Computed values

Crystal & Symmetry & Method & Result \\
\hline
C32H18F20O6U & #2 & r²SCAN+rVV10 & computed smallest direct gap including spin–orbit coupling (SOC) 0.90 eV \\
Sc4ZrZn & P4/mmm & r²SCAN & ΔE_f -0.09 eV/atom \\
ordered Ba0.25Sr0.25Ca0.5Au & #166 & r²SCAN & position of the reflectivity dip 490 nm; reflectance at the dip minimum 25 % \\
Ra2LaPtO6 & #225 & r²SCAN & Curie transition temperature 175 K; mean-field transition temperature T_MF 221 K; T_CW 221 K; spin-wave bandwidth 155 meV \\
BaCaGa4 & Imm2 & r²SCAN & color coordinate L* 82; a* (CIELAB colour) -1; CIE b* -3; C*_ab 4 \\
TlSrUBr6 & P-31c & r²SCAN+U & site-resolved magnetic moment (U) 2.79 Bohr magnetons \\
AgH2As3O9 & #2 & r²SCAN shifted to the HSE06 gap & n(0) 1.79; optical dielectric constant 3.20; RI at 589 nm 1.82; Δn(λ → ∞) 0.041; double refraction for 589 nm light 0.054; Abbe number V_d 28 \\
Ba2Sr3Mg4 & #164 & r²SCAN & net spin moment 0.09 μB/atom \\